1. BaNb5O8 in P4/m, (100) slab, top layer half a plane of Ba, then O: DFT (r2SCAN) average surface stress (fxx + fyy)/2 (positive in tension) 1.4 N/m
2. orthorhombic BiTaO4, (100) slab, top layer 2 O, then TaO2: DFT (r2SCAN) average surface stress (fxx + fyy)/2 (positive in tension) 0.3 N/m